compound, system, method, remark, result, observed
low-density a-InGaZnO4 (5.53 g/cm³) with interstitial H, model 2 (168 atoms/cell), HSE06 (relaxed in HSE06) + transition-state theory with r²SCAN prefactors, "a learned potential made the glass; the activation energy is too high, to judge by measurements", log10 of the defect diffusion coefficient in cm²/s for charge state +1 at 100 °C -19.4; log10 of the defect diffusion coefficient in cm²/s for charge state +1 at 200 °C -15.5; log10 of the defect diffusion coefficient in cm²/s for charge state +1 at 300 °C -13.0; log10 of the defect diffusion coefficient in cm²/s for charge state +1 at 400 °C -11.3, -
c-silicon, N interstitial, DD-RSH-CAM, a lower state may be missing; this method missed its lab check, (0/+1) donor level above the valence band 0.49 eV; (0/+1) donor level below the conduction band 0.60 eV; (−1/0) acceptor level above the valence band 0.88 eV; (−1/0) acceptor level below the conduction band 0.21 eV, "Si (Fd-3m): defect level below the conduction band 0.142 eV (for N, donor, implanted at 625 C, possibly interstitial N), defect level below the conduction band 0.142 eV (for N, donor, ion implanted at 625 C, possibly interstitial N)"